formula	symmetry	system	theory	strain perpendicular to the (110) plane [%]
ordered SrS0.5Se0.5	P4/mmm	(110) plane strained biaxially by -1.5%	r2SCAN	0.465
Ir5Ni	P4/mmm	(110) plane strained biaxially by -2%	r2SCAN	1.650
Mn2CoAl	F-43m	(110) plane strained biaxially by +3%	r2SCAN	-2.095
ScGa2AlN4	P-4m2	(110) plane strained biaxially by -3%	r2SCAN	3.374
chalcopyrite cadmium tin arsenide	I-42d	(110) plane strained biaxially by -0.8%	PBEsol	0.639
Mg2LaZn2	I4/mmm	(110) plane strained biaxially by -2%	r2SCAN	1.586
BaVNiP2	I-4m2	+0.8% biaxial strain in the (110) plane	PBEsol	-0.444
MnCo2Ga3	P4/mmm	(110) plane strained biaxially by -1.2%	r2SCAN	0.837
InBN2	P-4m2	+1.5% biaxial strain in the (110) plane	r2SCAN	-1.527
MgIn2Se4 (magnesium indium selenide)	I-42m	(110) plane strained biaxially by -0.8%	HSE06	0.337
BaAg2Si2	I4/mmm	+1% biaxial strain in the (110) plane	r2SCAN	-0.725
VIr2Rh	P4/mmm	(110) plane strained biaxially by +2%	r2SCAN	-0.967
Pb6CdSe7	I4/mmm	(110) plane strained biaxially by +1%	HSE06	-0.165
ZrS	P4/nmm	+1.6% biaxial strain in the (110) plane	r2SCAN	-0.506
CdMg4S4Se	I-4m2	-3% biaxial strain in the (110) plane	r2SCAN	3.938
n = 3 Ruddlesden–Popper Sr4Ti3O10	-	(110) plane strained biaxially by +1.6%	r2SCAN	-0.937
CdSb2	I4122	(110) plane strained biaxially by -1.5%	r2SCAN	0.835
RbMgBi	P4/nmm	(110) plane strained biaxially by -0.75%	HSE06	0.337
tetragonal rutile tin dioxide	-	(110) plane strained biaxially by -1%	r2SCAN	0.393
GeSe2 (germanium diselenide)	I-42d	(110) plane strained biaxially by -1.5%	r2SCAN	1.598
tetragonal PbTiO3	P4mm	-1% biaxial strain in the (110) plane	r2SCAN	0.482
MgS (magnesium sulfide)	P42/mnm	(110) plane strained biaxially by +2%	r2SCAN	-1.964
Ag4TiTe4	I-42m	(110) plane strained biaxially by -3%	r2SCAN	2.825
Mg2CdZnSe4	P-4m2	(110) plane strained biaxially by +1%	r2SCAN	-1.372